Computed values

Calculations on diamond (C), doped with 10^19.4 cm⁻³ B, grown at 1700 °C with 10^−3 bar of hydrogen, annealed at 575 °C with VASP (PBEsol with hybrid band edges) (remark: hydrogen from H2 or its compound with the anion, whichever gives it the lower chemical potential; an upper limit) yield a log10 of the compensating charge concentration in cm⁻³ of 12.